1. SiH₃ on acac-precovered Mo(321) (1.8 acac/nm²), 1.67 nm² cell, acac: acetylacetonate: rev-vdW-DF2 (remark: the layer has a lower arrangement that the search missed) shortest Si–Mo bond length between adsorbate and surface 2.52 Å, shortest H–Mo bond length between adsorbate and surface 1.87 Å, longest intra-adsorbate Si-H bond length 1.72 Å
2. adsorbed SiH₄ on the silicon-terminated (110) surface of Mo₃Si already bearing 3.7 N(CH₃)₂ per square nanometer, 1.35 nm² cell: rev-vdW-DF2 (remark: the search may have missed a lower arrangement of the layer) shortest Si–Mo bond length between adsorbate and surface 2.64 Å, shortest adsorbate-surface Si-Si bond length 2.73 Å, shortest H–Mo bond length between adsorbate and surface 1.83 Å, longest intra-adsorbate Si-H bond length 1.68 Å